Compound  Space group  Method  Result
Ge5SiN8  I-4, No. 82  PET-OMat-S (machine-learned potential)  elastic constant C44 150.6 GPa; Poisson's ratio (Hill average) 0.265; Vickers hardness (empirical estimate) 16.27 GPa; longitudinal speed of sound in a polycrystal 7.987 km/s; transverse speed of sound in a polycrystal 4.519 km/s; elastic Debye temperature 666.5 K
In4Ga2Sb3As3  Cm, No. 8  GGA-PBEsol  volume 29.4 Å³ per atom